RPA@r²SCAN run on C1 Cu1 N1 Se1 (R3m) finished: formation energy = 0.3 eV per atom
r²SCAN+rVV10 run on Au2 Ge1 Hg1 S2 Te2 (Fmm2) (remark: doubtful: it includes the strain energy of another functional's geometry) finished: formation energy = -0.1 eV per atom
HSE06 run on Ga3 Ge1 Se2 (Immm) finished: formation energy = -0.2 eV per atom
LDA run on Al3 Au4 Ca1 (P4/mmm) (remark: doubtful: it includes the strain energy of another functional's geometry) finished: formation energy = -0.5 eV per atom
PET-OMat-S (machine-learned potential) run on Al3 Ga1 In4 Sb8 (P-4m2) finished: formation energy = -0.1 eV per atom
r²SCAN+SOC run on S1 Se1 Te2 Zn4 (Cm) (remark: doubtful: it includes the strain energy of another functional's geometry) finished: formation energy = -0.7 eV per atom
vdW-DF-cx run on Cu2 Sb1 Sn1 (R3m) (remark: doubtful: it includes the strain energy of another functional's geometry) finished: formation energy = 0.2 eV per atom
r2SCAN run on O1 P1 Sc2 (R-3m) finished: formation energy = -2.3 eV per atom
r²SCAN+rVV10+SOC run on Hg1 Mg2 Se1 Te3 Zn1 (Cm) (remark: doubtful: it includes the strain energy of another functional's geometry) finished: formation energy = -0.7 eV per atom
PBEsol+D3(BJ) run on GaAl4BN6 (Cm) (remark: doubtful: it includes the strain energy of another functional's geometry) finished: formation energy = -1.3 eV per atom
r2SCAN run on Zn2SSe (Pmn21) finished: formation energy = -0.9 eV per atom
r²SCAN+D3(BJ) run on Ga3 In3 S3 Se1 Te2 (P31m) finished: formation energy = -0.5 eV per atom
OFR2 run on Cl4 Ga1 In2 Na1 (P2/m) finished: formation energy = -1.0 eV per atom
r2SCAN run on Nb1 Rh1 (Pm-3m) finished: formation energy = -0.2 eV per atom
rSCAN run on Na2 Se4 Si1 Zn1 (I-4) (remark: doubtful: it includes the strain energy of another functional's geometry) finished: formation energy = -0.9 eV per atom
LDA run on Ag1 Mo1 Ru2 (P4/mmm) (remark: doubtful: it includes the strain energy of another functional's geometry) finished: formation energy = 0.3 eV per atom
GAM run on Ir1 Na1 Se2 (R-3m) finished: formation energy = -0.3 eV per atom
LDA run on Al1 Na3 P2 (Ibam) (remark: doubtful: it includes the strain energy of another functional's geometry) finished: formation energy = -0.5 eV per atom
LDA run on zirconium orthogermanate (Cmmm) finished: formation energy = -2.9 eV per atom
r2SCAN run on Li1 O2 Ta1 (P63/mmc) finished: formation energy = -2.6 eV per atom
LDA run on Y2Ir2Cu (Immm) (remark: doubtful: it includes the strain energy of another functional's geometry) finished: formation energy = -0.6 eV per atom
rev-vdW-DF2 run on Au1 Cs2 H6 In1 (Cm) (remark: doubtful: it includes the strain energy of another functional's geometry) finished: formation energy = -0.1 eV per atom
rev-vdW-DF2 run on ScGa4N5 (I4/m) (remark: doubtful: it includes the strain energy of another functional's geometry) finished: formation energy = -0.5 eV per atom
HSE06 run on Ag1 Br1 Ca1 I2 (C2) finished: formation energy = -1.3 eV per atom